DFT results

monoclinic HfO2 [P21/c], Rh on Hf's site, net spin 1 μB at charge -2 and 0 μB at charge -3, in a metastable form at charge -3 | r2SCAN (remark: a lower electronic state was found; such energies were too low in their lab check) | vertical excitation energy from the defect level to the CBM, initial charge state -3 2.62 eV